First-principles data

r2SCAN+rVV10 gives aminated monoclinic HfO2(001), with 3.8 bridging NH2 and 3.8 bridging OH per nm², after adsorbing 1.9 HF per nm² (1.05 nm² cell) (remark: a rebuilt layer, which a real surface needn't reach; the starting surface has a lower form) a Q_Bader (mean) of added H bound to 1 N of 0.42 e and a mean H-N bond length for added hydrogen bonded to 1 N of 1.020 Å.
r2SCAN+rVV10 gives the H-terminated Si(110) surface, one H atop each top Si atom, after Cl substitution of 9.6 H nm⁻² (1.25 nm² supercell) a Q_Bader (mean) of added Cl bound to 1 Si of -0.75 e and a mean Cl-Si bond length for added chlorine bonded to 1 Si of 2.047 Å.